{"compound": "Ru/o-Hf0.5Zr0.5O2/Ru stack in short circuit ((111)-oriented Pca2_1 film, (0001)-oriented metal)", "system": "6 cation planes thick, ordered alloy, hcp Ru strained to fit the film, abrupt single-domain model, polarization counted from cubic fluorite, with Y in place of all the outermost cations and 1/2 O removed for each outermost cation at its top interface", "method": "RPBE on r²SCAN+rVV10 geometries", "remark": "not checked against measurements", "difference in electron barrier height averaged over both contacts (upward minus downward polarisation) [eV]": -0.32, "net energy change on reversing the polarization from down to up [J/m2]": -0.14}
{"compound": "SiO2(101) (α-cristobalite, single SiOH: 4.9 nm⁻²)", "system": "C atom (in C8H12HfNO2; bonded to H, 2 C and Hf; one of 5 alike) of the adsorbed product of the step O-Hf(C5H5)(NMe2)2* + HCOOH → O-Hf(C5H5)(NMe2)(O2CH)* + HNMe2 (earlier: HfCp(NMe2)3 binds at O-H and loses NMe2 as HNMe2), surface coverage 0.61 nm⁻²", "method": "r²SCAN+rVV10", "remark": "the product may have lower forms", "d_C-H [Å]": 1.08, "minimum bond distance r_min(C–C) [Å]": 1.41, "longest C–C bond length [Å]": 1.42, "d_C-Hf [Å]": 2.49, "height z (z = 0 at the top heavy atom of the adsorbate-free surface) [Å]": 3.5}
{"compound": "a-HfO2 (6.7 OH/nm²)", "system": "reaction O-H* + Hf(NMe2)4 → O-Hf(NMe2)3* + HNMe2 (Hf(NMe2)4 = tetrakis(dimethylamido)hafnium) at a full inhibitor layer of hexamethyldisilazane (bound by SiMe3(NHSiMe3) + H* → SiC3H9* + SiC3H11N; 2.5 per nm²), less one molecule per cell,, surface cell area 1.19 nm²", "method": "rev-vdW-DF2//r²SCAN+rVV10", "remark": "not checked against measurements; one patch of a glass that a learned potential made", "ΔE_rxn (separated reactants → adsorbed products) [eV]": -1.00}
{"compound": "dissociative electron attachment to gas-phase SiFBrI2 yielding SiFI2⁻ + Br", "method": "r²SCAN-D4//ωB97X-D3(BJ)", "remark": "not checked against measurements", "thermodynamic threshold energy at 0 K [eV]": 0.79}
{"compound": "gaseous tBuF", "system": "name: tert-butyl fluoride", "method": "binary-encounter-Bethe (BEB) theory on Hartree-Fock orbitals with an ωB97M-V threshold", "remark": "not checked against measurements", "total electron impact ionisation cross-section at 12 eV [Å²]": 0.0840, "total electron impact ionisation cross-section at 15 eV [Å²]": 0.667, "total electron impact ionisation cross-section at 20 eV [Å²]": 2.83, "total electron impact ionisation cross-section at 30 eV [Å²]": 6.55, "total electron impact ionisation cross-section at 50 eV [Å²]": 10.1, "total electron impact ionisation cross-section at 70 eV [Å²]": 11.1}
{"compound": "isolated neutral Se–Pt atom pair", "system": "energies in the center-of-mass system, collision at zero impact parameter, lowest state found", "method": "scalar-relativistic r²SCAN", "remark": "not checked against measurements", "minimum approach distance at an energy of 300 eV [Å]": 0.927, "minimum approach distance at an energy of 1000 eV [Å]": 0.686, "minimum approach distance at an energy of 3000 eV [Å]": 0.507}
{"compound": "Ti(N(CH3)2) adsorbed on Si-terminated C54-TiSi2(111)", "method": "rev-vdW-DF2", "net Bader charge of the adsorbate [e]": 0.94, "work function change upon adsorption at one adsorbate per 1.36 nm² [eV]": -0.54, "highest unscaled harmonic adsorbate frequency ω_max [1/cm]": 3015}
{"compound": "the aqueous cleavage of the Zn-O bond of Zn(OH)(H2O)2-OIn(OH)2(H2O) (a cluster model of an oxide of In, Ga, Zn or Sn, such as IGZO or ITO) by OH⁻", "system": "3 further explicit waters, etchant at 1 mol/L, hydrolysis", "method": "ωB97M-V/SMD//B3LYP-D4", "remark": "this method missed its lab check; includes the metal's uptake of water; the metal may hold too few waters; forms with a further bridge, which can be much lower, were left out", "Gibbs free energy of the reactant complex relative to the separated reactants at 25 °C [kJ/mol]": -39.8, "ΔGTS relative to the free reactants for Zn–O bond scission at 25 °C [kJ/mol]": 8.0, "ΔG of the product complex vs. separated reactants (25 °C) [kJ/mol]": -16.8}